Computed values

the (10-10) hexagonal Y6GaSb2 surface (space group P-62m, hexagonal) (14.1 Å film) was studied in DFT (PBEsol), where its work function equals 3.2 eV.